Within HSE06, a Cr substitutional on Ga in CuAu-I Ga0.5Al0.5As (atomically ordered alloy) is found to have a distance from the Cr atom to its nearest neighbour, As (charge +1) of 2.44 Å, a displacement of the Cr atom from the lattice site (charge +1) of 0.05 Å, a distance from the Cr atom to its nearest neighbour, As (charge 0) of 2.47 Å, a displacement of the Cr atom from the lattice site (charge 0) of 0.03 Å, a distance from the Cr atom to its nearest neighbour, As (charge -1) of 2.49 Å and a displacement of the Cr atom from the lattice site (charge -1) of 0.02 Å.

Within r²SCAN, a Cr interstitial in AlAs (aluminum arsenide) is found to have a distance from the Cr atom to its nearest neighbour, As (charge +2) of 2.48 Å and a distance from the Cr atom to its nearest neighbour, As (charge +1) of 2.53 Å.